DFT results

PBE+D3(BJ) run on monoclinic InSe, (001) in-plane biaxial strain of +3.6%, no out-of-plane cell relaxation finished: mean nearest-neighbor separation = 2.724 Å, distance from indium to the closest atom in its first coordination shell = 2.724 Å, longest center-to-vertex distance in the In coordination polyhedron = 2.905 Å
MACE-MPA-0 (machine-learned potential) run on PdCoRu2Si8 (#166) finished: formation enthalpy = -0.30 eV per atom
PBE+D3(BJ) run on LaBiAl2O6 (P4/nbm) finished: harmonic average of the effective mass of holes over crystal directions = 1.032 m0
r2SCAN run on enargite-type Cu3PS4 finished: formation enthalpy = -0.39 eV per atom
rev-vdW-DF2 run on Al3IrW (#107) finished: DOS within ~0.2 eV of E_F = 0.708 states/eV per atom
PBEsol run on NbTaAl2O8 (#8) finished: volume = 11.8 Å³/atom
PBEsol run on NbMoSe4 (#187) finished: DOS within ~0.2 eV of E_F = 0.467 states/eV per atom
PET-OMat-S (machine-learned potential) run on NbHf3O8 (#221), (001) in-plane biaxial strain of +3%, no out-of-plane cell relaxation finished: strain-induced change in total energy = 34.83 meV atom⁻¹, half-trace of the in-plane stress tensor (compression negative) = 16.65 GPa
PBE+D3(BJ) run on Ga3B3N5As (P3m1), -2.4% biaxial strain in the (0001) plane finished: strain-induced change in total energy = 17.14 meV atom⁻¹, half-trace of the in-plane stress tensor (compression negative) = -11.78 GPa
MACE-MPA-0 (machine-learned potential) run on Hf4Zn3SnO12 (#204) finished: longitudinal sound velocity v_l (polycrystalline) = 5.968 km s⁻¹, polycrystalline transverse sound velocity = 3.101 km s⁻¹, Debye temperature (elastic) = 449.2 K
PBE run on TiHfGe2 (#51), +1.5% (001) biaxial strain finished: longest center-to-vertex distance in the Hf coordination polyhedron = 2.743 Å, out-of-plane strain normal to (001) = -1.763 %
r2SCAN run on BaAl2ZrO6 (I-42m) finished: volume = 10.7 Å³/atom
GFN1-xTB (tight binding) run on Ge7Si3 (#160), +0.5% (11-20) biaxial strain finished: strain-induced change in total energy = 0.520 meV atom⁻¹, half-trace of the in-plane stress tensor (compression negative) = 0.692 GPa
PBE run on Sn2Si3C5 (#8) finished: formation enthalpy = 0.24 eV per atom
PBE run on Cd2Hg2S3Se (P3m1), -2% biaxial strain in the (10-10) plane finished: volume = 26.9 Å³/atom
PBE+U run on SrCo2V2O8 (R-3) finished: magnetization M = 0.00 μB/atom